First-principles data

1. HfSiO4 (space group Cmmm), (010) surface, 6.5 Å film: PBEsol VBM depth below vacuum 7.36 eV
2. tetragonal BiOI (space group P4/nmm), sheet, 2 layers: optB88-vdW VBM depth below vacuum 6.48 eV